Computed values

We ran r2SCAN meta-GGA on Cd5Be2O7 [C2, #5] and found that its density is 6.49 g/cm³, its energy above competing phases is 132 meV/atom and its cohesive energy is 3.96 eV/atom. We ran r2SCANh on Ca7CuZn8O16 [P21, #4] and found that its density is 5.02 g/cm³ and its energy above competing phases is 60 meV/atom. We ran r2SCAN+U+rVV10 on Tl3V5O14 [P31m, #157] and found that its density is 5.61 g/cm³ and its energy above competing phases is -9 meV/atom. We ran r2SCAN meta-GGA on Cs3Lu2Cl9 [R-3c, #167] and found that its density is 3.96 g/cm³, its energy above competing phases is -12 meV/atom and its cohesive energy is 4.13 eV/atom. Experimentally, LaTe (Fm-3m) has a density of 6.68 g/cm³ (cubic, theoretical density). We ran r2SCAN meta-GGA on rock-salt LaTe [Fm-3m] and found that its density is 6.46 g/cm³, its cohesive energy is 4.94 eV/atom and its states at Fermi level is 0.714 per eV per atom. When Sr2CaO3 [C2/m, #12] is calculated with r2SCAN+rVV10, the density is 4.60 g/cm³, the energy above competing phases is 26 meV/atom and the cohesive energy is 5.54 eV/atom. We ran r2SCAN+rVV10 on Be(HCO3)2 [P4122, #91] and found that its density is 2.02 g/cm³, its energy above competing phases is 18 meV/atom and its cohesive energy is 5.31 eV/atom. When Th3O4Te2 [I4/mmm, #139] is calculated with r2SCAN+rVV10, the density is 9.22 g/cm³, the energy above competing phases is 10 meV/atom and the cohesive energy is 7.30 eV/atom.